Computed values

formula & system & functional & remark & ¹⁷O quadrupole coupling C_Q (eQV_zz/h) [MHz] \\
\hline
a-InGaZnO$_4$ (cooling rate 3 K/ps) & O atom (bonded to 1 In, 2 Ga and 1 Zn; 3.64 Å from the defect) at an O vacancy holding one H (charge +1; as H on metal; the missing O was bonded to 3 In; nearest metals In at 1.9 Å, In at 2.2 Å, In at 2.3 Å, Ga at 2.9 Å and Ga at 3.5 Å) & HSE06 on r2SCAN geometries & such values missed their lab check; a learned potential made the glass & -1.94 \\